Simulation summary

Formula, System, Functional, Remark, Result
surface reaction TaCl5(ads) + AlI2(ads) → TaCl4(ads) + AlClI2(ads) on Al-terminated Al3Ta(110), -, r²SCAN+rVV10//rev-vdW-DF2, this method puts whole depositions too far uphill; the program warned about an electronic state, "energy change of the surface reaction, each species adsorbed on its own -1.33 eV"
interstitial In in amorphous Si2N2O, "defect charge +3, EF at mid-gap, mean over cells (lowest-energy site in each)", DD-PBE0 on r²SCAN geometries, not checked against measurements; a learned potential made the glass; the guest binds to a flaw of the glass in some cells, solution energy relative to an isolated In atom 2.74 eV
Sc in place of one Mo atom 4.4 Å below the Mo(110) surface, -, BEEF-vdW on rescaled rev-vdW-DF2 geometries, the same calculation in rev-vdW-DF2 missed its lab check on pure metals, "E_sub (Sc replacing Mo, solid Sc and Mo as references) -0.20 eV"
rutile TiO2 with 1 Al for Ti and 1 F for O in 8 formula units, "lowest arrangement found, (110) film at -2% biaxial strain, space group Cm, the ideal rutile cell's axes a ≤ b", DFT (PBEsol), not checked against measurements, lattice constant a 4.571 Å; unit-cell edge length b 4.571 Å; c lattice parameter 2.876 Å; unit-cell volume per formula unit (V/Z) 30.01 Å³; maximum deviation of the cell angles from 90° 2.9 deg
gaseous GeHEt2, name: diethylhydridogermanium, ωB97X-D3(BJ), -, germanium–hydrogen distance (centre to ligand) 1.556 Å; germanium–carbon distance (centre to ligand) 1.969 Å; bond angle ∠(C–Ge–C) 110 deg; smallest C–Ge–H bond angle 109 deg; maximum C-Ge-H angle 110 deg
single-layer Ga2S3 with an α-In2Se3-type structure, "lowest form kept from a search in a 1×1 cell, on the polar form's lattice, space group P3m1", r²SCAN+rVV10, "not checked against measurements; only roughly relaxed, and may have returned to the polar or another known form", energy relative to the polar phase 0 meV per 5-atom cell; magnitude of the electrostatic potential step across it 1.590 V; geometric thickness (between the outermost planes of atomic centers) 5.91 Å
"NH2 on θ = 0.25 ML O (hcp hollows, 2×2) on Ru(0001)", 0.99 intact molecules per nm², vdW-DF2, not checked against measurements, "adsorption energy, defined as E(adsorbate/surface) − E(surface) − E(free adsorbate) -2.53 eV"
PF3 on NiSi(111) with mixed Ni/Si termination, A = 1.16 nm², rev-vdW-DF2, -, "work function Φ at 0.9 nm⁻² 4.95 eV; mean net charge per adsorbate from Bader analysis, coverage 0.9 per nm² -0.03 e; work function Φ at 1.7 nm⁻² 4.98 eV; mean net charge per adsorbate from Bader analysis, coverage 1.7 per nm² -0.02 e; work function Φ at 2.6 nm⁻² 5.04 eV; mean net charge per adsorbate from Bader analysis, coverage 2.6 per nm² -0.02 e"
zinc-blende Si0.5Ge0.5, "interstitial fluorine atom adjacent to an interstitial hydrogen atom, an ordered alloy, charge 0, atom: Si with 1 F at 1.71 Å, 1 H at 1.75 Å and 3 Ge at 2.39 to 2.40 Å, 1.7 Å from the defect", PBEsol ΔSCF on r²SCAN geometries, such values missed their lab check; one k-point can split like atoms by about 0.3 eV; the frozen core may make Si's shifts 10 to 20% too large, Si 2p core-electron binding energy shift (ΔCEBE) relative to the pristine lattice 0.63 eV
non-crystalline In–Ga–Zn oxide with [In]:[Ga]:[Zn] = 2:2:1, "In atom (with a share of the trapped electrons; neighbours O at 2.12, 2.16, 2.23, 2.29 and 2.41 Å; nearest metal In at 2.87 Å; 3.69 Å from the defect) at interstitial H (charge -1; as a hydroxyl; nearest metals Ga at 2.6 Å, In at 2.6 Å, Ga at 2.6 Å, In at 2.7 Å and Ga at 3.1 Å)", r2SCAN meta-GGA, "not checked against measurements; a learned potential made the glass; it may ionize in a larger cell; metals trap two of the electrons, and in HSE06 such forms are almost never as stable as charge +1; without the cell's charged background, about 0.2 eV higher per unit of positive charge; with the core hole its sign may differ", "In 1s BE shift (initial state only) vs. mean In BE of the defect-free film 0.43 eV; ΔEB(In 1s, initial state) with respect to the same site in the defect-free cell 0.33 eV"
HfO2 in the tetragonal P42/nmc phase with 12.5% tellurium substitution on the cation sublattice, "fully relaxed, single Hf28Te4O64 SQS", r²SCAN+rVV10, "not checked against measurements; the tetragonal cell is distorted, and is tetragonal only on average", bulk modulus K (VRH) 149 GPa; Hill-averaged shear modulus 68 GPa
"amorphous MoO3 with an OH density of 4.1 nm⁻², as a model of native Mo oxide", "reaction O-H* + Ru(tmm)(CO)3 → O-Ru(CO)3(tmm·H)* (Ru(tmm)(CO)3 = tricarbonyl(trimethylenemethane)ruthenium), supercell area of 1.46 nm²", HSE06-D3(BJ)//r²SCAN+rVV10, r2SCAN+rVV10 missed its lab check on barriers; one patch of a glass that a learned potential made, ΔE‡ (from the adsorbed state) 0.70 eV; transition-state energy relative to the separated reactants -0.02 eV
"ionizing electron–InH(NH3) collision in the gas phase that yields the InH cation, a neutral NH3 fragment and 2 free electrons", -, ωB97M-V//ωB97X-D3(BJ), not checked against measurements, reaction threshold energy from thermochemistry at 0 K 8.38 eV
"P42/nmc tetragonal ZrO2, Pr on 6.25% of cation sites, compensating O vacancies on 1.56% of O sites", "fully relaxed, single Zr30Pr2O63 SQS", DFT-LDA, the same calculation in r2SCAN+rVV10 missed its lab check, "mean static dielectric constant at fixed strain 39.7; minimum principal static dielectric constant (clamped, constant strain) 22.7; ε2^S (static, ε1^S ≤ ε2^S ≤ ε3^S, principal values) 45.9; largest principal static εr at constant strain 50.4"
wurtzite Al0.75Sc0.25N doped with 16.7% La on the cation sites, "film orientation (0001), -2% biaxial strain, single quasi-random Al28Sc12La8N48 supercell, mono-domain", r²SCAN+rVV10, this method missed its lab check, "effective thin-film piezoelectric coefficient d33,f (substrate-clamped, along the surface normal) 5.75 pm/V"
interstitial molecular O2 in amorphous In2O3, "at a site beside a void where it rests at charge 0 as a triplet O2 molecule, with O bonded to In at 2.62 Å, In at 2.64 Å, and O bonded to no metal, Fermi level at the conduction band minimum, against O2 gas", HSE06 (relaxed in HSE06), "a learned potential made the glass; not checked against measurements, and a related check on crystals missed; without dispersion; one site in one model", E^f (q = 0) 1.39 eV; E^f (q = -1) 0.94 eV; E^f (q = -2) 0.91 eV
electron-impact fragmentation of CO2 gas into the cation CO⁺ and the atomic anion O⁻, -, PBE0-D3(BJ)//ωB97X-D3(BJ), not checked against measurements, reaction threshold energy from thermochemistry at 0 K 18.32 eV
amorphous oxide of In and Zn in the atomic ratio 1:3, "O atom (bonded to 2 In and 3 Zn; 3.86 Å from the defect) at interstitial H (charge +1; as a hydroxyl; nearest metals Zn at 2.5 Å, In at 2.6 Å, Zn at 2.6 Å, Zn at 2.6 Å and Zn at 2.6 Å)", LAK on r²SCAN geometries, such values missed their lab check; a learned potential made the glass, ¹⁷O quadrupolar coupling constant C_Q -1.75 MHz
HfO2/GaAs(110) interface, Hf atom (bonded to 5 O at 1.89 to 2.23 Å; 1.4 Å into the amorphous HfO2 from the interface) in a stack, HSE06 ΔSCF, atoms' shifts narrowly missed their lab check; one small model of the interface; the frozen core made Hf's shifts 21% too large in test molecules, hafnium 4f binding energy minus its average over the interior of the amorphous HfO2 layer -0.85 eV
"Cu2O(100) with a bridging OH density of 5.6 nm⁻², as a model of the native oxide on Cu", "reaction Mo(MeCp)(CO)2(NO) → C8H6MoNO3* + H* (by C-H scission; Mo(MeCp)(CO)2(NO) = dicarbonyl(methylcyclopentadienyl)(nitrosyl)molybdenum), supercell area of 1.43 nm²", HSE06-D3(BJ)//r²SCAN+rVV10, not checked against measurements, "ΔE_rxn (separated reactants → adsorbed products, surface annealed) -0.12 eV"
interstitial H near Si3N4 on polar GaN faces, "a-Si3N4 on N-face GaN(000-1), interface 2, 1.8 Å into the Si3N4, q = +1: bonded to 1 N, q = -1: bonded to 1 Si", r2SCAN meta-GGA, one site in one model; shallow levels aren't counted, stable charge state for EF from EV to EC in GaN 1 e
SO2 on a distorted clean cubic TaN(100) surface, 0.65 intact molecules per nm², rev-vdW-DF2, "the same calculation in r2SCAN+rVV10 missed its lab check; distant slab atoms move, so it may depend on the cell's size; the thin slab distorts; the surface is metastable, as it has a lower form", "adsorption energy, defined as E(adsorbate/surface) − E(surface) − E(free adsorbate) -3.46 eV"
"freestanding (111)-oriented HfO2 thin film 5 cation layers thick, cut from the ferroelectric orthorhombic Pca2_1 phase", "ε_biaxial = -1.5%, bare slab, polar axis ∥ [001]", r²SCAN+rVV10, not checked against measurements, average metal–oxygen bond distance for O bonded to 2 cations at the positively poled surface 2.01 Å; average Bader charge of 2-fold coordinated O on the positive polar surface -1.29 e; average metal–oxygen bond distance for O bonded to 3 cations at the positively poled surface 2.15 Å; average Bader charge of 3-fold coordinated O on the positive polar surface -1.34 e; average metal–oxygen bond distance for O bonded to 4 cations at the positively poled surface 2.16 Å; average Bader charge of 4-fold coordinated O on the positive polar surface -1.34 e
4H-SiC(0001) surface with each topmost Si atom terminated by one H, "band of the Si-H stretch of SiH bonded to three C (4 modes per cell) at the reacting site before the step Si-H* + SiMe3(NMe2) → Si-SiMe3* + HNMe2, simulation cell of 1.0 nm²", rev-vdW-DF2, -, intensity-weighted band centre (harmonic) 2115 cm-1